{"formula": "BaAg2MnV2O8", "sg": "P-3", "case": "start: r²SCAN", "xc": "spin-polarised G0W0@r2SCAN (with r2SCAN+U's spin-orbit coupling added)", "band gap by G0W0 from r2SCAN with spin-orbit coupling [eV]": 3.00, "splitting of the conduction edge between the spins by G0W0 from r2SCAN with spin-orbit coupling [eV]": 0.05, "margin from the conduction edge up to the lowest empty d level by G0W0 from r2SCAN with spin-orbit coupling [eV]": 0.26}